Calculated properties

compound, symmetry, functional, result
Ni₂RhSi₆, No. 65, r2SCAN meta-GGA, density ρ 5.32 g cm⁻³; energy above the lowest-energy combination of other phases 211 meV per atom; cohesive energy 4.98 eV/atom; D(EF) 0.18 per eV per atom
Cu2SiO3, Cmc21, r2SCAN meta-GGA, density ρ 4.19 g cm⁻³; energy above the lowest-energy combination of other phases 135 meV per atom; cohesive energy 5.13 eV/atom
Ta₃MoS₆, No. 193, r²SCAN+rVV10, density ρ 7.83 g cm⁻³; energy above the lowest-energy combination of other phases 25 meV per atom; cohesive energy 6.11 eV/atom; D(EF) 0.26 per eV per atom
La₇Ni₈InO₁₆(O₂)₈, No. 1, r²SCAN+U, density ρ 5.65 g cm⁻³; energy above the lowest-energy combination of other phases 178 meV per atom
Li₂CaHf₂N₄, No. 166, r2SCAN meta-GGA, density ρ 7.65 g cm⁻³; energy above the lowest-energy combination of other phases 0 meV per atom; cohesive energy 5.71 eV/atom
Tl₄BaV₂O₈, No. 166, r2SCAN meta-GGA, density ρ 6.94 g cm⁻³; cohesive energy 4.94 eV/atom
Zr₆Te₅, No. 38, r²SCAN+rVV10, density ρ 7.26 g cm⁻³; energy above the lowest-energy combination of other phases 52 meV per atom; cohesive energy 5.35 eV/atom; D(EF) 0.31 per eV per atom
NaDyO₂, No. 166, r2SCAN meta-GGA, density ρ 6.58 g cm⁻³; energy above the lowest-energy combination of other phases 11 meV per atom
isomertieite (Pd₁₁Sb₂As₂), -, r2SCAN meta-GGA, density ρ 10.93 g cm⁻³; energy above the lowest-energy combination of other phases -20 meV per atom; cohesive energy 4.16 eV/atom; D(EF) 0.48 per eV per atom
Zn₄GaAlAs₂Se₄, No. 25, r2SCAN meta-GGA, density ρ 5.00 g cm⁻³; energy above the lowest-energy combination of other phases 24 meV per atom; cohesive energy 3.07 eV/atom
Ta₉S, No. 129, r2SCAN meta-GGA, density ρ 15.40 g cm⁻³; energy above the lowest-energy combination of other phases 22 meV per atom; cohesive energy 7.66 eV/atom; D(EF) 0.99 per eV per atom
TlIn7P8, P3m1, r²SCAN+rVV10, density ρ 5.07 g cm⁻³; energy above the lowest-energy combination of other phases 34 meV per atom; cohesive energy 3.36 eV/atom
KLiBa₇Al₁₂O₂₄Te, No. 160, r2SCAN meta-GGA, density ρ 3.40 g cm⁻³; cohesive energy 5.94 eV/atom
Zn2TeO4F2, P42/mnm, r2SCAN meta-GGA, density ρ 5.82 g cm⁻³; cohesive energy 3.66 eV/atom
Ti₂PSe₂, No. 194, r2SCAN meta-GGA, density ρ 4.76 g cm⁻³; energy above the lowest-energy combination of other phases 9 meV per atom; cohesive energy 4.86 eV/atom; D(EF) 0.41 per eV per atom
Dy₂CdO₂(BH₄)₂Br₂, No. 147, r²SCAN+rVV10, density ρ 5.20 g cm⁻³
In₂Hf₇N₈, No. 187, r2SCAN meta-GGA, density ρ 11.65 g cm⁻³; cohesive energy 6.79 eV/atom; D(EF) 0.144 per eV per atom
Cs₂Zn₅Te₆, No. 115, r²SCAN+rVV10, density ρ 5.53 g cm⁻³; energy above the lowest-energy combination of other phases 109 meV per atom; cohesive energy 2.57 eV/atom
NaTa₁₂Nb₄W₅TeSe, No. 99, r2SCAN meta-GGA, density ρ 14.19 g cm⁻³; energy above the lowest-energy combination of other phases 55 meV per atom; cohesive energy 7.12 eV/atom; D(EF) 0.84 per eV per atom
K₂MgTiO₄, No. 29, r²SCAN+rVV10, density ρ 2.83 g cm⁻³; energy above the lowest-energy combination of other phases 45 meV per atom; cohesive energy 5.23 eV/atom
Bi2MgTe4, Cmc21, r²SCAN+rVV10, density ρ 6.77 g cm⁻³; energy above the lowest-energy combination of other phases 30 meV per atom; cohesive energy 2.87 eV/atom
Pt3Au2Hg2Cd4, Cmmm, r2SCAN meta-GGA, density ρ 15.00 g cm⁻³; energy above the lowest-energy combination of other phases 75 meV per atom; cohesive energy 2.85 eV/atom; D(EF) 0.31 per eV per atom
Ti₃Ag₂Al₄, No. 139, r2SCAN meta-GGA, density ρ 5.33 g cm⁻³; energy above the lowest-energy combination of other phases 29 meV per atom; cohesive energy 4.12 eV/atom; D(EF) 0.54 per eV per atom
Mg32OTe31, P-43m, r²SCAN+rVV10, density ρ 3.81 g cm⁻³; energy above the lowest-energy combination of other phases 31 meV per atom; cohesive energy 3.23 eV/atom
Cu₁₆Cd₈Sn₇TcTe₂₄Se₈, No. 8, r²SCAN+rVV10, density ρ 6.06 g cm⁻³; energy above the lowest-energy combination of other phases 55 meV per atom; cohesive energy 3.21 eV/atom
MgGa₂TeSe₃, No. 1, r²SCAN+rVV10, density ρ 4.68 g cm⁻³; energy above the lowest-energy combination of other phases 23 meV per atom; cohesive energy 3.47 eV/atom
YPd4AgHg, Cmmm, r2SCAN meta-GGA, density ρ 11.28 g cm⁻³; energy above the lowest-energy combination of other phases 20 meV per atom; cohesive energy 3.96 eV/atom; D(EF) 0.29 per eV per atom
CsMg₂(BF₄)₅, No. 2, r2SCAN meta-GGA, density ρ 2.31 g cm⁻³; energy above the lowest-energy combination of other phases 12 meV per atom; cohesive energy 5.15 eV/atom
Yb₂HfTa₂C₅, No. 166, r2SCAN meta-GGA, density ρ 12.42 g cm⁻³; energy above the lowest-energy combination of other phases 107 meV per atom; cohesive energy 6.99 eV/atom; D(EF) 0.64 per eV per atom
Ag₃VS₄, No. 218, r²SCAN+rVV10, density ρ 5.07 g cm⁻³; energy above the lowest-energy combination of other phases 57 meV per atom; cohesive energy 3.76 eV/atom
SrCa₂Pb₄S₇, No. 12, r²SCAN+rVV10, density ρ 5.66 g cm⁻³; energy above the lowest-energy combination of other phases 21 meV per atom; cohesive energy 4.30 eV/atom
Er₃O₄I, No. 123, r2SCAN meta-GGA, density ρ 8.30 g cm⁻³; energy above the lowest-energy combination of other phases 140 meV per atom